DFT results

Crystal & Symmetry & System & Method & Remark & Result \\
\hline
Cs$_{3}$RbTe$_{2}$ & P$\bar{4}$m2 & - & AM05 & - & theoretical largest eigenvalue gap in the neighborhood of the Fermi level 1.883 eV; theoretical electronic gap between occupied and empty levels 1.883 eV \\
La6P5S & C2/m & - & MACE-MPA-0 (machine-learned potential) & - & Hill shear modulus 46.31 GPa; VRH-averaged elastic modulus E 114.6 GPa; polycrystalline Poisson's ratio ν (Hill average) 0.238; longitudinal acoustic velocity (polycrystalline average) 5.113 km/s; transverse wave speed c$_{T}$ in a polycrystalline solid 2.999 km/s; Debye characteristic temperature from elastic data 328.2 K \\
MgPb$_{2}$SSe$_{2}$ & P3m1 & neutral Pb-on-S antisite (PbS), calculated in a cell of 24 atoms & PBEsol & doubtful: the moment doesn't fit the electron count, so bands are partly filled on this k-mesh & total magnetization of the cell 0.684 μ_B; max. atomic spin moment m$_{s}$ 0.145 μ_B \\
diiron boride (100) & I4/mcm & slab thickness = 5.0 Å & r2SCAN & - & DOS within ~0.2 eV of E$_{F}$ 0.449 states/eV per atom; spin polarisation in the vicinity of the Fermi level -37.79 %; max. atomic spin moment m$_{s}$ 2.903 μ_B \\
Magnéli phase Ti$_{5}$O$_{9}$ & - & - & PBEsol & - & DOS within ~0.4 eV of E$_{F}$ 0.527 states/eV per atom; spin polarisation in the vicinity of the Fermi level 19.55 %; max. atomic spin moment m$_{s}$ 0.309 μ_B \\
Sc$_{3}$HfSn$_{2}$C$_{2}$ (11$\bar{2}$0) & P3m1 & slab thickness = 6.7 Å & HISS & - & vacuum work function 2.94 eV \\
Rh3Zn & I4/mmm & neutral O interstitial, 32-atom cell & r2SCAN & - & largest host-atom relaxation distance 0.385 angstrom \\
SrAgCrTe$_{3}$ & P2$_{1}$/m & - & HSEsol & - & max. atomic spin moment m$_{s}$ 3.432 μ_B \\
Tl2AlF5 & I4mm & - & rev-vdW-DF2 & doubtful & c-axis lattice parameter 8.092 angstrom \\
AgHg$_{2}$InS$_{4}$ & I$\bar{4}$2m & neutral vacant Hg site (VHg), 32-atom cell, μ$_{i}$ = μ$_{i}$(pure element) & r²SCAN+D3(BJ) & doubtful: it includes the strain energy of another functional's geometry & defect formation energy 2.60 eV \\
TaNb$_{4}$Ru$_{5}$ & P4/m & - & PET-OMAD-S (machine-learned potential) & - & formation energy -0.21 eV atom⁻¹ \\
HfTiSe4 & Imma & (110) surface, 7.7 Å film & HISS & - & theoretical minimum direct energy gap 1.137 eV \\